| formula | functional | remark | result |
|---|---|---|---|
| SrBi₂Ta₂O₉(100) covered by NiSi₂(110) | r²SCAN+rVV10 | - | shortest interatomic distance across the interface 1.65 angstrom |
| amorphous La0.8Zn0.2O1.4 on GaN | r²SCAN with hybrid band edges | a learned potential made the glass | hole barrier height 0.241 eV |
| MgB₂(101̄1) covered by CoSi(110) | r²SCAN+rVV10 | - | separation work 2.50 J m⁻²; shortest interatomic distance across the interface 1.97 angstrom; interfacial contact potential 1.49 eV |
| RuAl(110)/K-terminated cubic perovskite-type KMgF₃(001) | r²SCAN+rVV10 | the interface didn't stay intact | equilibrium interface separation d_eq 2.60 angstrom |